DFT results

The reaction In-O + HF → In-F + H-O of one molecule with one In-O bond in amorphous InGaZnO4 (at one 2.26 Å bond picked as typical, with the attacked In bonded to 6 O, and the leaving O to 2 Zn and 2 In at angles of 90°, 99° and 132° to the bond, before the molecule comes) was studied in r2SCAN+rVV10 (remark: a learned potential made the glass), where its Bader charge of the attacked In equals 1.92 e and its Bader charge of the leaving O equals -1.27 e.
The reaction In-O + H2 → In-H + H-O of one molecule with one In-O bond in In2O3 in non-crystalline form (molecule-free reference at a typical 2.11 Å bond, attacked In 5-fold coordinated by O, leaving O bound to 4 In at 99°, 117° and 126° to the bond) was studied in r2SCAN+rVV10 (remark: a learned potential made the glass), where its Bader charge of the attacked In equals 1.89 e and its Bader charge of the leaving O equals -1.28 e.